Simulation summary

According to DFT-HSE06, Co3WTi4(110) surface (No. 123) (4.3 Å slab) (remark: doubtful: it includes the strain energy of another functional's geometry) has a surface energy per unit area of 2.19 J m-2. According to r2SCAN+rVV10, Pd8MnV2(001) surface (No. 12) (11.7 Å slab) (remark: doubtful: it includes the strain energy of another functional's geometry) has a surface energy per unit area of 2.26 J m-2. At the r2SCAN+rVV10 level, RbFr4Br5(010) surface (No. 71) (10.9 Å slab) shows a surface energy per unit area of 0.14 J m-2. According to PET-OMat-S (machine-learned potential), Ga3ZnHf3(100) surface (No. 12) (9.5 Å slab) has a surface energy per unit area of 1.60 J m-2. According to PET-MAD-S 1.6 (machine-learned potential), SnLa3Sb2(100) surface (No. 71) (9.0 Å slab) has a surface energy per unit area of 0.93 J m-2. At the r2SCAN+D3(BJ)-ATM level, AlIn3As2Sb2(11-20) surface (No. 156) (4.4 Å slab) (remark: doubtful: it includes the strain energy of another functional's geometry) shows a surface energy per unit area of 0.44 J m-2. At the DFT-PBEsol level, Au2RhSr8(110) surface (No. 12) (7.6 Å slab) shows a surface energy per unit area of 0.49 J m-2. According to DFT-r2SCAN, HgCdSeTe(11-20) surface (No. 160) (4.5 Å slab) has a surface energy per unit area of 0.17 J m-2.